DFT results

At the r²SCAN level, LaRhPdSn in P-3m1 shows a mean Bader basin volume (La) of 21.6 Å³, a mean Bader basin volume (Rh) of 21.3 Å³, a mean Bader basin volume (Pd) of 21.5 Å³ and a mean Bader basin volume (Sn) of 22.5 Å³. At the r²SCAN level, Nb10C7 in C2/m shows an electrons per atom (filled shells, Nb 4d) of 4.0, a band centre from the Fermi level (filled shells, Nb 4d) of -3.33 eV, an electrons per atom (filled shells, C 2p) of 3.2 and a band centre from the Fermi level (filled shells, C 2p) of -4.42 eV. At the r²SCAN level, Ag2RhV2S6 in P-1 shows a mean Bader charge (Ag) of 0.38 e, a mean Bader charge (Rh) of 0.58 e, a mean Bader charge (V) of 1.56 e and a mean Bader charge (S) of -0.74 e. According to r²SCAN, Ni2GeSe3 in Imm2 has a formation energy of -0.21 eV/atom. At the r²SCAN level, Sc4C2AsS in P-6m2 shows an interband ε2 (0.5 eV) of 1.9, an interband ε2 (0.75 eV) of 2.1, an interband ε2 (1 eV) of 4.8, an interband ε2 (1.25 eV) of 13, an interband ε2 (1.5 eV) of 10 and an interband ε2 (2 eV) of 10. According to r²SCAN, Sr2PtZn4Ga3 in P-4m2 has a mean Bader charge (Sr) of 1.39 e, a mean Bader charge (Pt) of -1.12 e, a mean Bader charge (Zn) of -0.12 e and a mean Bader charge (Ga) of -0.39 e. At the r2SCAN+rVV10 shifted to the HSE06 gap level, C3S8 in P-1 shows a refractive index at 589 nm (at 16° from a) of 2.11, a refractive index at 589 nm (nearly perpendicular to the ab plane) of 2.53 and a refractive index at 589 nm (at 15° from b) of 2.92. According to r²SCAN, MgPd5Al in P4/mmm has a states at the Fermi level of 0.43 per eV per atom. At the r²SCAN level, VRu2Zn in Cmcm shows a reflectance (450 nm) of 67 %, a reflectance (550 nm) of 65 %, a reflectance (633 nm) of 65 % and a reflectance (650 nm) of 64 %. At the r²SCAN level, Mg2NbB6 in P6/mmm (remark: metallic, and in good metals electrons carry most of the heat) shows a bulk over shear modulus of 1.05, a longitudinal sound speed of 10.5 km/s, a transverse sound speed of 6.81 km/s, a mean sound speed of 7.47 km/s, a Debye temperature of 1058 K and a minimum lattice thermal conductivity of 3.0 W/(m K). According to r²SCAN, La3NiIn11 in P4/mmm has a plasma frequency of 4.41 eV, a rms Fermi velocity of 6.43 ×10⁵ m/s, a resistivity times mean free path of 17.8 ×10⁻¹⁶ Ω m², a lowest plasma frequency of 3.13 eV, a highest plasma frequency of 4.92 eV and a resistivity times mean free path along best axis of 14.6 ×10⁻¹⁶ Ω m². According to r²SCAN, La2YIr in Pnma has an electrons per atom (filled shells, Ir 5d) of 8.0 and a band centre from the Fermi level (filled shells, Ir 5d) of -2.74 eV. At the r²SCAN level, PuMoB4 in Pbam shows a states at the Fermi level of 0.42 per eV per atom. At the r2SCAN+U level, Ca3Co2Te2O12 in P1 shows an electron effective mass of 16.00 m_e. At the r²SCAN level, EuC6 in P63/mmc shows a mean Bader basin volume (Eu) of 25.6 Å³ and a mean Bader basin volume (C) of 8.6 Å³. At the r²SCAN level, MnFeRh4Ga2 in P4/mmm shows a states at the Fermi level per eV per atom of its element (Mn 3d) of 0.14, a states at the Fermi level per eV per atom of its element (Fe 3d) of 0.099, a states at the Fermi level per eV per atom of its element (Rh 4d) of 0.11, a states at the Fermi level per eV per atom of its element (Ga 4s) of 0.014 and a states at the Fermi level per eV per atom of its element (Ga 4p) of 0.087. At the r2SCAN+rVV10 level, CsCdAsSe3 in P21/c shows an energy above hull of 0.0 meV/atom, a cohesive energy of 2.97 eV/atom and a density of 4.76 g/cm³. According to r²SCAN, VNiB3 in Cmcm has a largest spin moment within a sphere of 0.17 μB. At the r²SCAN level, 6H-perovskite Ba3ErRu2O9 shows a net moment without 4f moments of 0.00 μB per formula unit. According to r2SCAN+rVV10, K2SrPbCl6 in P21/c has a formation energy of -2.21 eV/atom. At the r²SCAN level, Hf3TaNi2 in Fmm2 shows a reflectance (450 nm) of 54 %, a reflectance (550 nm) of 61 %, a reflectance (633 nm) of 63 % and a reflectance (650 nm) of 63 %. According to r²SCAN, La2Cu3Au in Fmmm has a volume of 21.7 Å³/atom. According to r²SCAN, Ca3C3Te in P-6m2 has an electron effective mass of 1.10 m_e. At the r²SCAN level, Pd5AlSn in P4/mmm shows a mean Bader charge (Pd) of -0.56 e, a mean Bader charge (Al) of 1.97 e and a mean Bader charge (Sn) of 0.85 e. At the r2SCAN+U level, SrCr(PO4)2 in P-1 shows an energy above hull of 113 meV/atom and a density of 3.61 g/cm³. At the r2SCAN+rVV10 level, the 155Gd Mössbauer effect in GdSeI in Pmmn shows an isomer shift against a source in SmPd3 (Gd) of 0.53 mm/s, a quadrupole coupling (Gd) of -0.78 mm/s, a field gradient Vzz (Gd) of -1.77 ×10²¹ V/m² and a field gradient's asymmetry (Gd) of 0.08. At the r²SCAN level, MgPd2 in I4/mmm shows a mean Bader basin volume (Mg) of 5.3 Å³ and a mean Bader basin volume (Pd) of 20.3 Å³. According to r2SCAN+rVV10, Cs2PbMgI6 in Fm-3m has a volume of 44.0 Å³/atom. At the r²SCAN level, Sc4GeAsSe2 in P2/m (remark: metallic, and in good metals electrons carry most of the heat) shows a bulk over shear modulus of 1.48, a longitudinal sound speed of 5.76 km/s, a transverse sound speed of 3.44 km/s, a mean sound speed of 3.80 km/s, a Debye temperature of 413 K and a minimum lattice thermal conductivity of 0.93 W/(m K). According to r2SCAN+rVV10, C30H37NO6 in P1 has an energy above hull of 168 meV/atom, a cohesive energy of 4.80 eV/atom and a density of 1.40 g/cm³. According to r²SCAN, rubidium barium phosphate in Pnma has an electron density of states mass of 0.48 m_e, an effective density of conduction states at 300 K of 8.4e+18 per cm³, a distance to the next conduction band of 0.67 eV, a hole mass of 6.9 m_e, a hole density of states mass of 11 m_e and an effective density of valence states at 300 K of 8.6e+20 per cm³. According to r²SCAN, CaAuGa6 in P4/mmm has a formation energy of -0.35 eV/atom.